Computed values

According to r²SCAN, a Ru(i) center in Mg1 O2 Zn1 (space group Pmc21) (an ordered alloy) has a Bader charge of the Ru atom (defect charge +4) of 1.64 e, a Bader charge of the Ru atom (defect charge +3) of 1.28 e, a Bader charge of the Ru atom (defect charge +2) of 0.90 e, a Bader charge of the Ru atom (defect charge +1) of 0.61 e and a Bader charge of the Ru atom (defect charge 0) of 0.21 e.